adlayer of EtCp on Ni/Si-terminated NiSi(010) (axes b < a < c), lateral cell area: 1.73 nm² by r2SCAN+rVV10//rev-vdW-DF2 (remark: not checked against measurements) → mean reaction energy per adsorbate for forming the adlayer from CH4(g) and H2(g), at 4.6 nm⁻² 7.43 eV